Computed values

r2SCAN run on TiWInC (P63mc) finished: DOS within ~0.2 eV of EF = 0.386 states/eV per atom, Voigt–Reuss–Hill shear modulus = 111.5 GPa, Young's modulus (Voigt–Reuss–Hill average) = 275.4 GPa, stiffness matrix element C11 = 321.6 GPa, stiffness matrix element C12 = 84.80 GPa, stiffness matrix element C13 = 111.4 GPa